Calculated properties

When Bi impurity at the Σ9 (114)[1-10] symmetric tilt grain boundary in face-centered cubic Cu (substituting for Cu on the boundary plane, one solute atom per 1.08 nm²) is calculated with r2SCAN meta-GGA (remark: this method missed its lab check), the segregation energy from substitutional solution in bulk copper (negative when the solute is bound) is -0.20 eV.